BaSrO2 (R-3m) | a calculation of effective masses (r²SCAN on HSE06's structure, without spin-orbit coupling) | mean hole mass in r2SCAN: 1.94 mₑ | density-of-states mass of the electrons: 1.22 mₑ | electron mass in the lightest direction: 0.51 mₑ | electron mass in the heaviest direction: 0.56 mₑ | electrons' distance to the next band at their edge: 3.40 eV | density-of-states mass of the holes: 6.76 mₑ
KSbO2 (C2/c) | a calculation of effective masses (r²SCAN on HSE06's structure, without spin-orbit coupling) | mean hole mass in r2SCAN: 2.43 mₑ | density-of-states mass of the electrons: 0.76 mₑ | electron mass in the lightest direction: 0.59 mₑ | electron mass in the heaviest direction: 1.14 mₑ | electrons' distance to the next band at their edge: 1.68 eV | density-of-states mass of the holes: 5.31 mₑ